crystal  space group  case  theory  remark  near-Fermi-level density of states (DOS, window half-width ≈ 0.2 eV) [states/eV per atom]
Au2Cu2SnBi (100) surface  I4mm  film thickness 6.3 Å  r²SCAN  doubtful  0.321